First-principles data

At the one-shot HSE06 on r2SCAN+rVV10 orbitals and geometries level, an unsupported (111) nanosheet comprising 8 cationic layers of m-ZrO2 (P21/c) (2 F in place of one O, substitution density 4 per 49 Å² on each surface) (remark: not checked against measurements; the k-mesh can miss a band edge) shows an ionisation potential averaged over the two faces of 10.54 eV, a mean of the top- and bottom-surface EAs of 5.16 eV and a theoretical bandgap (counting any surface states) of 5.39 eV. According to one-shot HSE06 on r2SCAN+rVV10 orbitals and geometries, a vacuum-separated Hf0.5Zr0.5O2 (101) slab containing 8 cation planes and constructed from the non-centrosymmetric orthorhombic structure (space group Pca2_1) (c is the polar axis, cation planes alternate between Hf and Zr, equilibrium in-plane lattice, areas of the original cut, nothing adsorbed, face names follow the as-cut polarization) (remark: not checked against measurements; the film left that phase as it relaxed, and what it became depends on the search; the k-mesh can miss a band edge) has an ionisation energy EI on the P+ side of 7.86 eV, a VBM depth below the vacuum level of the negative polar face of 7.67 eV, a χ (P⁺ surface) of 2.48 eV, an Eea (negatively polarised face) of 2.28 eV and a theoretical bandgap (counting any surface states) of 5.39 eV. According to r2SCAN+rVV10, an antipolar o-HfO2 (100) film (Pbca, freestanding, 6 cation layers thick) (hkl in the 10.0 × 5.2 × 5.0 Å cell setting, 2 HCl/26 Å² adsorbed on each face) (remark: the same calculation in HSE06 missed its lab check; sensitive to the arrangement of H; the k-mesh can miss a band edge) has an ionisation energy from the bulk band edge (mean of both faces) of 8.88 eV. According to r2SCAN+rVV10, a free-standing SnO2(110) thin film (rutile, P42/mnm, 4 cation layers) (in-plane lattice constants optimized, areas taken before relaxation, unpassivated) (remark: the same calculation in HSE06 missed its lab check; the k-mesh can miss a band edge) has an ionisation energy from the bulk band edge (mean of both faces) of 8.39 eV. At the r2SCAN+rVV10 level, a free-standing (001) film of 6 cation layers cut from anatase (I41/amd) TiO2 (2×2 cell, with 3 × (O replaced by NH) on each face per 57 Å² cell) (remark: not checked against measurements; sensitive to the arrangement of H; the k-mesh can miss a band edge) shows an ionisation potential averaged over the two faces of 5.51 eV, a mean of the top- and bottom-surface EAs of 4.17 eV and a theoretical bandgap (counting any surface states) of 1.34 eV. According to one-shot HSE06 on r2SCAN+rVV10 orbitals and geometries, free-standing wz-AlN(10-10) (bulk space group P6_3mc, thickness of 7 cation layers) (no adsorbates) (remark: not checked against measurements; the k-mesh can miss a band edge) has an ionisation potential averaged over the two faces of 6.45 eV, a mean of the top- and bottom-surface EAs of 2.46 eV and a theoretical bandgap (counting any surface states) of 3.99 eV. At the one-shot HSE06 on r2SCAN+rVV10 orbitals and geometries level, a free-standing (10-10) film of 6 cation layers cut from wurtzite (P63mc) ZnO (2×1 cell, with 3 HF taken up on each face per 34 Å² cell) (remark: not checked against measurements; sensitive to the arrangement of H; the k-mesh can miss a band edge) shows an ionisation potential averaged over the two faces of 7.55 eV, a mean of the top- and bottom-surface EAs of 4.60 eV and a theoretical bandgap (counting any surface states) of 2.95 eV. According to r2SCAN+rVV10, a free-standing GeO2(100) thin film (rutile, P42/mnm, 5 cation layers) (no adsorbates) (remark: the same calculation in HSE06 missed its lab check; the k-mesh can miss a band edge) has an ionisation energy from the bulk band edge (mean of both faces) of 8.65 eV.